orthorhombic MgSb2Se2S2 (space group No. 62); r2SCAN; magnetic moment 0.00 μB per atom
tetragonal Mg2Ni4SiO8 (space group No. 139); r²SCAN+U; magnetic moment 0.00 μB per atom
orthorhombic PbPoTe (space group No. 69); r²SCAN+rVV10; magnetic moment 0.00 μB per atom
tetragonal Li2CuVS4 (space group No. 111); HSE06; magnetic moment 0.00 μB per atom
orthorhombic Ti3Mo (space group No. 71); r2SCAN; magnetic moment 0.00 μB per atom
monoclinic LiMg2Bi2 (space group No. 12); r²SCAN+rVV10; magnetic moment 0.00 μB per atom
CdSe2 (space group Pnnm); r²SCAN+rVV10; magnetic moment 0.00 μB per atom
rhombohedral MgAl3 (space group No. 166); PBEsol; magnetic moment 0.00 μB per atom
MgCr2O4 (space group Fd-3m); r²SCAN+U; magnetic moment 0.00 μB per atom
hexagonal Ta2WC3 (space group No. 194); r2SCAN; magnetic moment 0.00 μB per atom
cubic Pr3Os4Ge13 (space group No. 223); r2SCAN (remark: 4f moments left out); magnetic moment 0.00 μB per atom
rhombohedral Li3OF (space group No. 167); r2SCAN; magnetic moment 0.00 μB per atom
orthorhombic YHf3N5 (space group No. 63); r2SCAN; magnetic moment 0.00 μB per atom
cubic Ag3VTe4 (space group No. 215); r²SCAN+rVV10; magnetic moment 0.00 μB per atom
rhombohedral Li6YBi2Sb (space group No. 160); HSE06+D3; magnetic moment 0.00 μB per atom
monoclinic K4Pr2Se3S4 (space group No. 3); r²SCAN+rVV10 (remark: 4f moments left out); magnetic moment 0.00 μB per atom
rhombohedral PbSc2Te3Se (space group No. 160); r2SCAN; magnetic moment 0.00 μB per atom
HgTaSeS (space group Pc); r²SCAN+rVV10; magnetic moment 0.00 μB per atom
orthorhombic IrPTe (space group No. 61); r2SCAN; magnetic moment 0.00 μB per atom
monoclinic Sb4Te (space group No. 11); rev-vdW-DF2; magnetic moment 0.00 μB per atom
orthorhombic lithium metaborate (space group No. 29); r2SCAN; magnetic moment 0.00 μB per atom
orthorhombic Bi3FeO6 (space group No. 36); r²SCAN+U; magnetic moment 0.00 μB per atom
TaBeB (space group I41md); r2SCAN; magnetic moment 0.00 μB per atom
rhombohedral Y4Ni3ZrO14 (space group No. 166); r²SCAN+U; magnetic moment 0.00 μB per atom
orthorhombic Cs2PbSnBi2 (space group No. 19); r2SCAN; magnetic moment 0.00 μB per atom
tetragonal Ta2Ir2GaAs (space group No. 122); HSE06; magnetic moment 0.00 μB per atom
orthorhombic tricobalt boride (space group No. 62); r2SCAN; magnetic moment 1.06 μB per atom; vs experiment: saturation moment per atom 0.833 μB (Fe3C type)
rhombohedral bismuth iron chromium oxide (space group No. 146); r2SCAN; magnetic moment 0.20 μB per atom
monoclinic Pt5Hf4GeS20 (space group No. 12); r²SCAN+rVV10; magnetic moment 0.00 μB per atom
rhombohedral Cs4B6Sb11 (space group No. 146); HSE06; magnetic moment 0.00 μB per atom
zincblende tin monocarbide; HSE06+D3; magnetic moment 0.00 μB per atom
orthorhombic LiMnF3 (space group No. 62); r²SCAN+U; magnetic moment 0.00 μB per atom